With r²SCAN+rVV10, we obtain for K3TlPa2Te6 (C2/m) an electron density-of-states effective mass of 7.5 mₑ, an effective density of states for electrons at T = 300 K of 5.2e+20 per cm³, a gap to the next-higher conduction band in the same spin channel of 0.05 eV, an effective hole mass for density of states calculations of 18 mₑ, a N$_v$ at 300 K of 1.9e+21 per cm³ and a spacing between the uppermost valence band and the next one of like spin of 0.03 eV.

Calculations on Sr$_2$CuO$_2$I$_2$ (I4/mmm, #139) with r²SCAN+rVV10 yield an electron density-of-states effective mass of 2.1 mₑ, an effective density of states for electrons at T = 300 K of 7.8e+19 per cm³, a gap to the next-higher conduction band in the same spin channel of 3.66 eV, a hole eff. mass of 0.67 mₑ, an effective hole mass for density of states calculations of 2.3 mₑ and a N$_v$ at 300 K of 8.6e+19 per cm³.

Calculations on RaSbO$_2$I (Cmcm, #63) with r²SCAN+rVV10 yield an electron density-of-states effective mass of 1.1 mₑ, an effective density of states for electrons at T = 300 K of 3e+19 per cm³, a gap to the next-higher conduction band of 0.88 eV, a hole eff. mass of 2.9 mₑ, an effective hole mass for density of states calculations of 4.7 mₑ and a N$_v$ at 300 K of 2.6e+20 per cm³.

With r²SCAN+U, we obtain for K$_2$MgFeCl$_6$ (C2/m, #12) an electron density-of-states effective mass of 4.8 mₑ, an effective density of states for electrons at T = 300 K of 2.6e+20 per cm³, a gap to the next-higher conduction band in the same spin channel of 0.02 eV, a hole eff. mass of 5.0 mₑ, an effective hole mass for density of states calculations of 5.7 mₑ and a N$_v$ at 300 K of 3.4e+20 per cm³.

Calculations on IrAsCl2 (No. 156) with r²SCAN+rVV10 yield an electron density-of-states effective mass of 1.0 mₑ, an effective density of states for electrons at T = 300 K of 2.6e+19 per cm³, a gap to the next-higher conduction band of 1.10 eV, a hole eff. mass of 2.0 mₑ, an effective hole mass for density of states calculations of 8.7 mₑ and a N$_v$ at 300 K of 6.4e+20 per cm³.

Calculations on C12H10CuN2O6 (Cc) with r²SCAN+rVV10 yield an electron density-of-states effective mass of 11 mₑ, an effective density of states for electrons at T = 300 K of 9e+20 per cm³, a gap to the next-higher conduction band in the same spin channel of 1.40 eV, a hole eff. mass of 2.3 mₑ, an effective hole mass for density of states calculations of 4.7 mₑ and a N$_v$ at 300 K of 2.6e+20 per cm³.

Calculations on Ca2YVO6 (P21/c) with DFT (r2SCAN) yield an electron density-of-states effective mass of 2.4 mₑ, an effective density of states for electrons at T = 300 K of 9.5e+19 per cm³, a gap to the next-higher conduction band of 0.00 eV, a hole eff. mass of 4.9 mₑ, an effective hole mass for density of states calculations of 13 mₑ and a N$_v$ at 300 K of 1.1e+21 per cm³.

Calculations on potassium ethanedioate (Pbam, #55) with DFT (r2SCAN) yield an electron density-of-states effective mass of 1.6 mₑ, an effective density of states for electrons at T = 300 K of 4.9e+19 per cm³, a gap to the next-higher conduction band of 0.06 eV, a hole eff. mass of 3.3 mₑ, an effective hole mass for density of states calculations of 4.3 mₑ and a N$_v$ at 300 K of 2.3e+20 per cm³.

Calculations on Ra$_3$MgTaNbO$_9$ (P3m1, #156) with DFT (r2SCAN) yield an electron density-of-states effective mass of 1.3 mₑ, an effective density of states for electrons at T = 300 K of 3.5e+19 per cm³, a gap to the next-higher conduction band of 0.11 eV, a hole eff. mass of 2.6 mₑ, an effective hole mass for density of states calculations of 10 mₑ and a N$_v$ at 300 K of 7.9e+20 per cm³.

Calculations on LuV2O6 (P-1) with r²SCAN+U yield an electron density-of-states effective mass of 17 mₑ, an effective density of states for electrons at T = 300 K of 1.8e+21 per cm³, a gap to the next-higher conduction band in the same spin channel of 0.00 eV, a hole eff. mass of 17 mₑ, an effective hole mass for density of states calculations of 18 mₑ and a N$_v$ at 300 K of 1.9e+21 per cm³.

With r²SCAN+rVV10, we obtain for C$_{10}$H$_{10}$N$_4$O$_3$ (C2, #5) an electron density-of-states effective mass of 9.9 mₑ, an effective density of states for electrons at T = 300 K of 7.8e+20 per cm³, a gap to the next-higher conduction band of 0.01 eV, a hole eff. mass of 3.4 mₑ, an effective hole mass for density of states calculations of 2.8 mₑ and a N$_v$ at 300 K of 1.2e+20 per cm³.

Calculations on Cu$_7$P$_{12}$S$_9$Cl$_7$ (P6$_3$mc, #186) with DFT (r2SCAN) yield an electron density-of-states effective mass of 5.4 mₑ, an effective density of states for electrons at T = 300 K of 3.2e+20 per cm³, a gap to the next-higher conduction band of 0.00 eV, a hole eff. mass of 3.3 mₑ, an effective hole mass for density of states calculations of 3.6 mₑ and a N$_v$ at 300 K of 1.7e+20 per cm³.

With DFT (r2SCAN), we obtain for MgPdF$_4$ (Cmmm, #65) an electron density-of-states effective mass of 5.0 mₑ, an effective density of states for electrons at T = 300 K of 2.8e+20 per cm³, a gap to the next-higher conduction band in the same spin channel of 0.20 eV, a hole eff. mass of 6.8 mₑ, an effective hole mass for density of states calculations of 8.6 mₑ and a N$_v$ at 300 K of 6.3e+20 per cm³.

Calculations on Tl$_2$HfI$_2$Br$_4$ (C2/m, #12) with r²SCAN+rVV10 yield an electron density-of-states effective mass of 2.7 mₑ, an effective density of states for electrons at T = 300 K of 1.1e+20 per cm³, a gap to the next-higher conduction band of 0.00 eV, a hole eff. mass of 1.6 mₑ, an effective hole mass for density of states calculations of 4.7 mₑ and a N$_v$ at 300 K of 2.5e+20 per cm³.

With DFT (r2SCAN), we obtain for ordered Hg$_{0.2}$Cd$_{0.8}$F$_2$ (R$\bar{3}$m, #166) an electron density-of-states effective mass of 0.61 mₑ, an effective density of states for electrons at T = 300 K of 1.2e+19 per cm³, a gap to the next-higher conduction band of 1.13 eV, a hole eff. mass of 4.4 mₑ, an effective hole mass for density of states calculations of 6.1 mₑ and a N$_v$ at 300 K of 3.8e+20 per cm³.

Calculations on Rb4CuCo2O7 (P-1) with r²SCAN+U yield an electron density-of-states effective mass of 17 mₑ, an effective density of states for electrons at T = 300 K of 1.8e+21 per cm³, a gap to the next-higher conduction band in the same spin channel of 0.00 eV, a hole eff. mass of 11 mₑ, an effective hole mass for density of states calculations of 11 mₑ and a N$_v$ at 300 K of 9.1e+20 per cm³.